fluorite ceric oxide, rhenium dopant on a cerium site
functional: DD-RSH-CAM
remark: this charge state isn't settled
nearest-neighbour distance d_NN of Re (neighbour: O), charge -1: 1.88 angstrom
off-center displacement of Re (charge state -1): 0.24 angstrom